Calculated properties

Within optB88-vdW//rev-vdW-DF2, HCN on Al-terminated D0₂₃-ZrAl₃(110) (remark: the same calculation in rev-vdW-DF2 missed its lab check on binding energies) is found to have a harmonic-oscillator adsorption free energy at 10 Pa, 200 °C of -0.62 eV, a harmonic-oscillator adsorption free energy at 10 Pa, 300 °C of -0.36 eV and a harmonic-oscillator adsorption free energy at 10 Pa, 400 °C of -0.10 eV.